Computed values

We ran HSE on Mg2Cd3ZnSe6 (space group C222) and found that its calculated band gap E_g is 2.2 eV.
We ran GGA-PBEsol on La3Si2N3O4 (space group I-4m2) and found that its average volume per atom is 12 Å³ per atom.
When MgGeSe2 (space group P-3m1) is calculated with PET-OMAD-S (machine-learned potential), the Hill shear modulus is 31.64 GPa, the Young's modulus E in the Hill approximation is 80.46 GPa, the second-order elastic constant C11 is 92.55 GPa, the second-order elastic constant C12 is 37.57 GPa, the second-order elastic constant C13 is 39.50 GPa and the second-order elastic constant C33 is 111.5 GPa.
When CuAgAl2Se2Te2 (space group P1) is calculated with HISS, the average volume per atom is 26 Å³ per atom.
When LiAgAl2Te4 (space group I-4) is calculated with PET-MAD-S 1.6 (machine-learned potential), the second-order elastic constant C44 is 22.50 GPa, the ν_H is 0.306, the longitudinal wave velocity of the polycrystalline aggregate is 3.533 km s⁻¹, the transverse sound velocity v_t of the polycrystalline aggregate is 1.866 km s⁻¹ and the elastic Debye temperature θ_D is 199.3 K.
We ran HSE on HfNbZnIn (space group P4mm) and found that its calculated band gap E_g is 0.0 eV.
We ran HSE on Pb2BiSbSe5 (space group Cm) (lattice fixed to that of Sn2BiSbSe5) and found that its calculated band gap E_g is 0.6 eV.
When LiNbO3-type ZnSnO3 (space group R3c) is calculated with GGA-PBEsol (remark: without LO-TO splitting), the highest optical phonon frequency at Γ is 669 cm-1.
We ran GGA-PBEsol on ZrNiCuSi2 (space group I-4m2) (+2.4% [100] uniaxial strain, lateral dimensions fixed) and found that its DOS within ~0.2 eV of E_F is 0.282 states/eV per atom, its energy difference ΔE with respect to the unstrained lattice is 6.298 meV per atom and its σ_uniaxial (tensile > 0) is 6.097 GPa.
We ran HSE06+D3 on LaHCl2 (space group R3m) and found that its calculated lowest direct bandgap is 5.768 eV.
We ran WC on InGaBP3 (space group P3m1) (remark: doubtful: the gap is so narrow that the bands may be inverted) and found that its reciprocal of the direction-averaged inverse hole effective mass is 0.180 m_0.
We ran GGA-PBEsol on Ag4Hg (space group Immm) and found that its bulk modulus is 110 GPa.
When Ti3NbAl4 (space group Pm) is calculated with MACE-MPA-0 (machine-learned potential), the heat of formation is -0.4 eV per atom.
When Pt3In4 (space group R-3m) (lattice fixed to that of Rh3In4) is calculated with rev-vdW-DF2, the DOS within ~0.2 eV of E_F is 0.359 states/eV per atom.
When WIrTiAl (space group F-43m) is calculated with OFR2, the DOS within ~0.2 eV of E_F is 0.933 states/eV per atom, the average Fermi velocity is 3.242 10⁵ m/s, the near-E_F spin polarization is -17.55 % and the maximum atom-resolved spin moment is 0.789 μB.
We ran HSE on V2NiSi2 (space group P4/mbm) and found that its second-order elastic constant C33 is 265.7 GPa, its second-order elastic constant C44 is 159.8 GPa, its ν_H is 0.258, its longitudinal wave velocity of the polycrystalline aggregate is 7.864 km s⁻¹, its transverse sound velocity v_t of the polycrystalline aggregate is 4.492 km s⁻¹ and its elastic Debye temperature θ_D is 644.3 K.
We ran optPBE-vdW on YCd5 (space group F-43m) and found that its DOS within ~0.2 eV of E_F is 0.497 states/eV per atom.
When ordered Cd0.25Zn0.75Se0.75Te0.25 (space group Cm) (-3% [001] uniaxial strain) is calculated with MN12-SX, the calculated lowest direct bandgap is 1.349 eV.
When KNa2Au3SbP (space group R3m) is calculated with GGA-PBEsol (remark: without LO-TO splitting), the highest optical phonon frequency at Γ is 329 cm-1.
We ran SOGGA on BeZnSe2 (space group P-4m2) (-2% uniaxial strain along [001]) and found that its average volume per atom is 19 Å³ per atom.
When MgPd2In3 (space group P6/mmm) is calculated with HSE, the average volume per atom is 21 Å³ per atom.
We ran HSE on TiNbIr6 (space group P4/mmm) and found that its DOS within ~0.2 eV of E_F is 0.320 states/eV per atom.
When SrSiF (space group R-3m) is calculated with r²SCAN, the reciprocal of the direction-averaged inverse hole effective mass is 1.056 m_0.
When CdN6 (space group C2) (+2.4% uniaxial strain along [100], other dimensions held) is calculated with r²SCAN, the minimum optical phonon frequency ω_min at the Γ point (imaginary modes negative) is 49.02 cm-1, the mean high-frequency relative permittivity is 3.283 and the long-wavelength index of refraction (isotropic average) is 1.812.
We ran optPBE-vdW on B2 CoHf (space group Pm-3m) (remark: not the ground state) and found that its DOS within ~0.2 eV of E_F is 1.122 states/eV per atom, its average Fermi velocity is 3.621 10⁵ m/s, its near-E_F spin polarization is -14.60 % and its maximum atom-resolved spin moment is 0.533 μB.
When Al3NiPt4 (space group I4/mmm) is calculated with EAM (force field) (remark: doubtful: it relaxed to a cell whose proportions differ from the given one's by over 8%), the elastic Debye temperature θ_D is 296.0 K.
When InGa2BP4 (space group R3m) (+0.5% equibiaxial strain in (0001)) is calculated with PET-OMat-S (machine-learned potential), the minimum optical phonon frequency ω_min at the Γ point (imaginary modes negative) is 49.48 cm-1.
When BaHfBi2 (space group R-3m) (-1% equibiaxial strain in (0001)) is calculated with HSE, the DOS within ~0.2 eV of E_F is 0.167 states/eV per atom, the average Fermi velocity is 6.243 10⁵ m/s, the energy difference ΔE with respect to the unstrained lattice is 1.633 meV per atom and the avg. in-plane stress (+ = tension) is -0.756 GPa.
We ran SG4 on CuAg3Ge2S4Te2 (space group P1) and found that its average volume per atom is 23 Å³ per atom.
We ran GGA-PBEsol on Ga2AlBP4 (space group P3m1) (-1.5% equibiaxial strain in (10-10)) and found that its minimum optical phonon frequency ω_min at the Γ point (imaginary modes negative) is 62.40 cm-1.
When ordered Ta0.5Nb0.5VN2 (space group Pmm2) is calculated with MACE-MPA-0 (machine-learned potential), the average volume per atom is 10 Å³ per atom.
When NaIr2 (space group Fd-3m) is calculated with r²SCAN, the heat of formation is 0.3 eV per atom.